PBEsol gives AgMn2AsTe4 (space group I-42m) (remark: not the ground state) a magnetic moment of 1.21 Bohr magnetons per atom. MS1 predicts that a Pd2Pt5Fe5(100) slab (space group No. 12) (12.1-Å-thick slab) has a magnetic moment of 1.53 Bohr magnetons per atom. r2SCAN gives a RuPbTeO6(11-20) slab (space group No. 149) (10.5-Å-thick slab) a magnetic moment of 0.12 Bohr magnetons per atom. r2SCAN predicts that PdGdSb (space group No. 186) has a magnetic moment of 2.34 Bohr magnetons per atom. HSE03 gives a (101) film of Mn3N2 (about 11 Å thick, with Co for the outermost Mn) a magnetic moment of 1.69 Bohr magnetons per atom. PBEsol+U gives the (110) surface of V2AgO6 (space group P-1) (9.9 Å film) a magnetic moment of 0.11 Bohr magnetons per atom. HSE12s gives a HgMnRb2Cl6(11-20) slab (space group No. 148) (10.9-Å-thick slab) (remark: not the ground state) a magnetic moment of 0.50 Bohr magnetons per atom. r2SCAN predicts that MnSeO4 (space group No. 63) has a magnetic moment of 0.83 Bohr magnetons per atom.